Calculated properties

Within r2SCAN+rVV10, the etch step *PH + HF(g) → F (on 1 Ga) + *PH-H (HF splitting its H-F bond; once the site has reacted with 1 HF) on clean GaP(110) surface (periodic surface cell, 1.25 nm² in area) is found to have an interatomic P-H distance in the activated complex (bond made by the reaction) of 1.74 angstrom, a F-H separation at the saddle point (bond broken in the reaction) of 1.15 angstrom and a lower bound on the magnitude of the transition-state imaginary frequency of 377 1/cm.